{"compound": "beta-gallium sesquioxide", "system": "N_{i}, charge +2, spin 1/2, about C1 symmetry, nucleus: Ga with 6 O at 1.91 to 2.17 Å, 3.28 Å from the atom with the most spin", "method": "HSE06", "remark": "the isotropic part lacks core polarization", "smallest-magnitude principal value of the ⁶⁹Ga hyperfine tensor [MHz]": 26.0, "⁶⁹Ga A-tensor eigenvalue of intermediate magnitude [MHz]": 26.2, "largest-magnitude principal value of the ⁶⁹Ga hyperfine tensor [MHz]": 36.2}
{"compound": "wurtzite gallium mononitride", "space_group": "P63mc, no. 186", "system": "Fe_{i}, charge +1, spin 3/2, about C3v symmetry, nucleus: Ga with 4 N at 1.94 to 1.97 Å, 4.06 Å from the atom with the most spin, mean of 3 alike", "method": "HSE06", "remark": "the isotropic part lacks core polarization", "smallest-magnitude principal value of the ⁶⁹Ga hyperfine tensor [MHz]": 8.50, "⁶⁹Ga A-tensor eigenvalue of intermediate magnitude [MHz]": 8.86, "largest-magnitude principal value of the ⁶⁹Ga hyperfine tensor [MHz]": 11.3}